Computed values

formula & space group & functional & lowest zone-center optical phonon frequency (negative if imaginary) [cm^-1] \\
\hline
ordered Cd₀.₅Zn₀.₅Te & R3m, No. 160 & DFT (PBEsol) & 29.46 \\
AgCuCl₂ & P4/mmm, No. 123 & DFT (PBEsol) & -89.30 \\
Ni₅Fe₃ & Pm, No. 6 & MACE-MPA-0 (machine-learned potential) & 90.55 \\
HgMg3S3Se & P3m1 & DFT (PBE) & 30.72 \\